Calculated properties

alpha-Al2O3 (R-3c), N on O's site, net spin 1 μB at charge 0 and 0 μB at charge -1 / DD-r2SCAN / mass-weighted displacement ΔQ between the charge states (0/-1): 1.50 amu^½ Å / largest displacement of an atom between the charge states (0/-1): 0.13 Å
4H-silicon carbide (P6$_{3}$mc), ($\mathrm{S_{C}}$–$\mathrm{N_{i}}$) defect complex, hexagonal C site, spin moment 1 μB in charge state 0 and 0 μB in charge state -1, metastable in charge state -1 / DD-r2SCAN (remark: one charge is never the lowest (negative U)) / mass-weighted displacement ΔQ between the charge states (0/-1): 0.93 amu^½ Å / largest displacement of an atom between the charge states (0/-1): 0.11 Å
β-silicon nitride (P6$_{3}$/m), ($\mathrm{Ti_{Si}}$–$\mathrm{V_{N}}$) defect complex, 3-fold Si-coordinated N site, mean distance 1.73 Å, total magnetic moment 0 μB for q = +1 and 1 μB for q = 0 / r2SCAN / mass-weighted displacement ΔQ between the charge states (+1/0): 1.48 amu^½ Å / largest displacement of an atom between the charge states (+1/0): 0.16 Å
silicon, $\mathrm{Si_{i}}$ center, N↑ − N↓ equivalent to 1 μB at q = +1 and 0 μB at q = 0, higher-lying local minimum at q = 0 / HSE06 (remark: one charge is never the lowest (negative U)) / mass-weighted displacement ΔQ between the charge states (+1/0): 3.74 amu^½ Å / largest displacement of an atom between the charge states (+1/0): 0.65 Å
monoclinic hafnium oxide (P2$_{1}$/c), ($\mathrm{V_{Hf}}$–$\mathrm{H_{i}}$) defect complex, overall spin moment 1 μB when the defect charge is -2, 0 μB when it is -3 / HISS (remark: one charge is never the lowest (negative U)) / mass-weighted displacement ΔQ between the charge states (-2/-3): 3.63 amu^½ Å / largest displacement of an atom between the charge states (-2/-3): 0.60 Å
aluminum nitride, ($\mathrm{C_{N}}$–$\mathrm{V_{Al}}$) defect complex, overall spin moment 1 μB when the defect charge is +3, 0 μB when it is +2 / HSE06 (remark: it has rearranged away from the named sites; the same atoms are lower as another defect; an unsure charge correction) / mass-weighted displacement ΔQ between the charge states (+3/+2): 2.11 amu^½ Å / largest displacement of an atom between the charge states (+3/+2): 0.28 Å
alpha-quartz silica, ($\mathrm{Sn_{Si}}$–$\mathrm{V_{Si}}$) defect complex, overall spin moment 0 μB when the defect charge is -2, 1 μB when it is -3 / HISS (remark: the same atoms are lower as another defect; it has rearranged away from the named sites; one charge is never the lowest (negative U); an unsure charge correction) / mass-weighted displacement ΔQ between the charge states (-2/-3): 10.75 amu^½ Å / largest displacement of an atom between the charge states (-2/-3): 1.23 Å
IGZO (P2/m), ($\mathrm{Al_{Zn}}$–$\mathrm{V_{In}}$) defect complex, with an ordered cation distribution, In sublattice site surrounded by 6 O at 2.19 Å on average, net spin moment 2 μB when the charge is 0 and 1 μB when it is -1 / HSE06 (remark: one charge is never the lowest (negative U); the same atoms are lower as another defect; the spin is unsure) / mass-weighted displacement ΔQ between the charge states (0/-1): 3.44 amu^½ Å / largest displacement of an atom between the charge states (0/-1): 0.21 Å